Computed values

| Crystal | Space group | Case | Functional | Remark | Surface energy per unit area [J/m²] |
|---|---|---|---|---|---|
| Ta3S4(0001) | P63/m, No. 176 | 8.3 Å film | N12 | doubtful: it includes the strain energy of another functional's geometry | 1.1 |